At the RPBE level, Pd transport along the (10-12)/[1-210] symmetric tilt grain boundary in hexagonal close-packed Ru (remark: the same calculation in r2SCAN missed its lab check) shows a segregation energy from the energetically most favorable site in bulk ruthenium (negative if exothermic) of -0.33 eV.